Calculated properties

At the ωB97M-V//r²SCAN+rVV10 level, the reaction Ga* + 3 HCl(g) + en(g) → Ga vacancy holding 3 H + GaCl3(en)(g) (en = ethylenediamine) at a top Ga atom (originally bonded to 3 O) on bare beta-Ga2O3(010) (cell area 1.37 nm²) (remark: not checked against measurements; the surface is metastable, as it has a lower form) shows an overall reaction energy, normalized per atom removed of -5.53 eV.